According to r2SCAN meta-GGA, Al on Y's site next to F on O's site in cubic Y2O3 in Ia-3 (charge +1, on the Y site with 6 O at 2.25 to 2.33 Å, atom: Y with 5 O at 2.21 to 2.41 Å and 1 F at 2.31 Å, 2.3 Å from the defect) has a QTAIM atomic charge of Y in the ground state of 2.22 e and a Δq<sub>Bader</sub>(Y) relative to the pristine bulk of 0.01 e. According to binary-encounter-Bethe (BEB) theory on G0W0 levels//ωB97X-D3(BJ), gaseous H2CN (name: methaniminyl radical) (remark: not checked against measurements) has a total electron ionization cross section at 100 eV of 4.21 Å², a total electron ionization cross section at 200 eV of 3.44 Å², a total electron ionization cross section at 500 eV of 2.06 Å² and a total electron ionization cross section at 1000 eV of 1.26 Å². At the r²SCAN+rVV10 on r²SCAN geometries level, Ir_i in amorphous MgAl<sub>2</sub>O<sub>4</sub> (Fermi energy at midgap) (remark: not checked against measurements; a learned potential made the glass) shows a ground-state charge state of 1 e. At the HSE06 + one-dimensional multiphonon theory level, interstitial nitrogen in monoclinic zirconia (spin state with total moment 1 μB for defect charge 0 and 0 μB for defect charge -1, metastable form of the defect at charge 0) (remark: one charge is never the lowest (negative U); depends on where the coupling is taken; such values missed their lab check badly, and real capture can be far faster) shows a direct nonradiative multiphonon electron capture cross section at room temperature, initial charge state 0 of 1.2e-20 cm², a direct nonradiative multiphonon electron capture cross section at T = 150 K, initial charge state 0 of 3e-21 cm², a direct nonradiative multiphonon electron capture cross section at T = 450 K, initial charge state 0 of 4.9e-20 cm², a direct multiphonon rate coefficient for electron capture at room temperature into the defect with initial charge q = 0 of 8.2e-14 cm³/s and an apparent activation energy for thermally activated electron capture, from σ<sub>n</sub>(T) near 300 K, capture at charge 0 of 0.08 eV. At the r²SCAN+rVV10//rev-vdW-DF2 level, the reaction Pt(Cp)* → Pt* + (Cp)* on Pt(111) (remark: the same calculation in rev-vdW-DF2 missed its lab check) shows an activation energy (E<sub>a</sub>) relative to the adsorbed reactant state of 0.34 eV. According to r2SCAN meta-GGA, ordered Mn-for-Ru substitution (1 per 16 Ru sites) in ruthenium in P6<sub>3</sub>/mmc, #194 (charge-neutral Ru<sub>15</sub>Mn cell with P-6m2 symmetry) has an average lattice constant a (per host unit cell) of 2.698 Å, an average c-axis length normalized to the host unit cell of 4.273 Å and a μ(Mn) of 3.08 μB. According to RPBE, a Si dangling bond (backed by three Si, a centre of the Pb family) near the interface of Si(001)/SiO<sub>2</sub> interface (0.9 Å into the Si from interface 1, total charge 0, reaction: Si-F + H2O → Si-OH + HF) (remark: one path at one site in one model; the reactants have a lower arrangement; the products have a lower arrangement; not checked against measurements) has a reaction energy (negative = exothermic) of -0.06 eV. At the r2SCAN meta-GGA level, an O atom (bonded to 1 In, 1 Ga and 1 Zn; 2.98 Å from the defect) at interstitial H (charge -1; as H on metal; nearest metals Ga at 1.6 Å, In at 2.2 Å, Zn at 2.6 Å, Zn at 2.7 Å and Ga at 3.6 Å) in non-crystalline In–Ga–Zn oxide with [In]:[Ga]:[Zn] = 1:1:2 (remark: such values missed their lab check; a learned potential made the glass; usually not the lowest form at this charge; includes a lasting rearrangement of the glass) shows a C_Q(¹⁷O) of 5.83 MHz and an asymmetry η<sub>Q</sub> of the quadrupole coupling tensor of 0.63.